Simulation summary

* BaSrSnTiO6 (No. 47): DFT (LDA) (remark: doubtful: it includes the strain energy of another functional's geometry) energy of mixing from Ba2SnTiO6 and Sr2SnTiO6 in the P4/mmm structure 2.224 meV/atom